First-principles data

Calculations on VMgTlCl6 (C2/c, #15) with r2SCAN+U+rVV10 yield an enthalpy of formation of -1.63 eV/atom. Calculations on CaCoRuO6 (P312) with r2SCAN+U yield a shear modulus of 49.3 GPa, a Young modulus of 129 GPa, a negative ratio of transverse to axial strain of 0.31, a density of 4.60 g/cm3, a K of 101 GPa and a universal anisotropic index of 1.1. With r2SCAN, we obtain for full-Heusler HfCo2Si a CIE 1976 lightness of 74, an a* value of -4, a CIE b* of -3 and a CIELAB chroma C* of 5. With r2SCAN, we obtain for Al5Zn3La2 (P-4m2, #115) a 400–700 nm absorption cross section per volume of a sphere in water in the small-particle limit of 13 μm²/μm³ and a 700–1350 nm absorption cross section per volume of a sphere in water in the small-particle limit of 3.7 μm²/μm³. With r2SCAN, we obtain for In3Pd2Sc (Pmc21, #26) an enthalpy of formation of -0.60 eV/atom. With r2SCAN, we obtain for Zn3Ba2 (Cmcm, #63) a 400–700 nm absorption cross section per volume of a sphere in water in the small-particle limit of 41 μm²/μm³ and a 700–1350 nm absorption cross section per volume of a sphere in water in the small-particle limit of 5.2 μm²/μm³. With r2SCAN+rVV10, we obtain for As2Te5 (C2/m, #12) a stiffness matrix element C11 of 43.7 GPa, a stiffness matrix element C12 of 19.7 GPa, a stiffness matrix element C13 of 14.3 GPa, a stiffness matrix element C22 of 90.5 GPa, a stiffness matrix element C23 of 24.0 GPa and a stiffness matrix element C33 of 21.4 GPa. Calculations on ScGa2 (I41/amd) with r2SCAN yield a Vzz at the Sc nucleus of -0.60 ×10²¹ V/m², an electric field gradient asymmetry η at the scandium nucleus of 0.30, an unsigned quadrupole coupling constant (QCC) of Sc of 3.20 MHz and a max. NQR freq. (Sc) of 0.679 MHz. Calculations on CrB-type RuTh with r2SCAN yield a 400–700 nm absorption cross section per volume of a sphere in water in the small-particle limit of 9.8 μm²/μm³ and a 700–1350 nm absorption cross section per volume of a sphere in water in the small-particle limit of 3.3 μm²/μm³. With r2SCAN, we obtain for Pd3Pt (Cmmm) a total DOS at the Fermi energy calculated with SOC of 1.65 per eV per atom. Calculations on RhZr6Te2 (P-62m, #189) with r2SCAN yield a ρλ along the worst axis of 56.7 ×10⁻¹⁶ Ω m². With r2SCAN, we obtain for Ti3CrS6 (P-31c, #163) an average Cr Bader charge of 1.30 e, an average Ti Bader charge of 1.75 e and an average S Bader charge of -1.09 e. Calculations on Sr2Ni2Au (Immm) with r2SCAN yield a ρλ along the worst axis of 29.7 ×10⁻¹⁶ Ω m² and a degree of transport spin polarisation of 8 %. With r2SCAN+rVV10, we obtain for C6H10CuN8O6 (P-1, #2) an electron effective mass at 17° from the b axis of 22 m₀, an electron effective mass me* at 13° from the (001) normal of 39 m₀ and an effective mass of conduction electrons along a direction inclined 15° to the reciprocal lattice vector a* of 45 m₀. With r2SCAN, we obtain for ZnHfSi (Pnma, #62) an unsigned quadrupole coupling constant (QCC) of Zn of 8.52 MHz, a max. NQR freq. (Zn) of 2.50 MHz, a Vzz at the Si nucleus of 3.40 ×10²¹ V/m² and an electric field gradient asymmetry η at the silicon nucleus of 0.01. With r2SCAN, we obtain for LaHfSn3 (P63/mmc) an orbital-resolved DOS at EF for La 5d (eV⁻¹ per La atom) of 0.21, an orbital-resolved DOS at EF for La 4f (eV⁻¹ per La atom) of 0.095, an orbital-resolved DOS at EF for Hf 5d (eV⁻¹ per Hf atom) of 0.41, an orbital-resolved DOS at EF for Sn 5s (eV⁻¹ per Sn atom) of 0.023 and an orbital-resolved DOS at EF for Sn 5p (eV⁻¹ per Sn atom) of 0.13. With r2SCAN, we obtain for Ru5MoZr2B2 (P4/mbm, #127) a minimum Ru–B interatomic distance of 2.22 Å, a minimum Mo–Ru interatomic distance of 2.64 Å and a minimum Zr–B interatomic distance of 2.70 Å. With r2SCAN, we obtain for Gd3ONSe2 (C2/m, #12) an occupation n_5d per Gd atom of 1.6, an occupied Gd 5d band center relative to the valence band maximum of -2.61 eV, an occupation n_4f per Gd atom of 7.1, an occupied Gd 4f band center relative to the valence band maximum of -3.53 eV, an occupation n_2p per O atom of 4.8 and an occupied O 2p band center relative to the valence band maximum of -2.96 eV. Calculations on CrMoP2 (P63/mmc, #194) with r2SCAN yield an enthalpy of formation of -0.63 eV/atom. With r2SCAN+U, we obtain for LiFeSe2O6 (I-42d, #122) a ratio of bulk to shear moduli (K/G) of 1.83, a longitudinal sound velocity vL of 4.62 km/s, a transverse speed of sound of 2.60 km/s, a mean sound velocity vm of 2.89 km/s, a Debye temperature (ΘD) of 354 K and a minimal lattice thermal conductivity (k_min) of 0.93 W m⁻¹ K⁻¹. Calculations on PuCaRa2O6 (C2/m, #12) with r2SCAN+U yield an average Ra Bader charge of 1.63 e, an average Ca Bader charge of 1.58 e, an average Pu Bader charge of 2.62 e and an average O Bader charge of -1.24 e. With HSE06, we obtain for C16H15N2O3P (P-1, #2) a calculated VBM–CBM gap of 3.67 eV. With r2SCAN, we obtain for AgTi4C3 (P63/mmc, #194) an ε″ (interband, 3 eV) of 13 and an ε″ (interband, 5 eV) of 8.7. With r2SCAN, we obtain for Rh3La (R-3m, #166) a reflectivity for light of wavelength 450 nm of 58 %, a reflectivity for light of wavelength 550 nm of 63 %, a reflectivity for light of wavelength 633 nm of 67 % and a reflectivity for light of wavelength 650 nm of 66 %. Calculations on C11H14N2O5 (P-1, #2) with r2SCAN+rVV10 yield a minimum H–N interatomic distance of 1.01 Å, a minimum C–H interatomic distance of 1.08 Å, a minimum C–O interatomic distance of 1.22 Å, a minimum O–N interatomic distance of 1.23 Å and a closest C–C contact distance of 1.37 Å. With r2SCAN+rVV10, we obtain for BiLiBr4 (C2/m, #12) an enthalpy of formation of -1.10 eV/atom. With r2SCAN, we obtain for Au5Ag2Cu4 (C2/m, #12) an absorptive part ε2 of the interband dielectric function averaged from 800 to 2500 nm of 17. Calculations on YFe2B2 (P-1) with r2SCAN yield a bulk elastic modulus of 121 GPa. Calculations on Ba2Pd3Ga4Sn (P-4m2) with r2SCAN yield a calculated fundamental gap including spin–orbit effects of 0.00 eV. With r2SCAN, we obtain for YZrPt (Pnma) an average Y Bader charge of 1.59 e, an average Zr Bader charge of 1.38 e and an average Pt Bader charge of -2.98 e. With r2SCAN, we obtain for Sr2LaMg9 (R-3m) a calculated VBM–CBM gap of 0.00 eV. With HSE06, we obtain for Cs2TcICl5 (I4mm) a calculated VBM–CBM gap of 2.62 eV.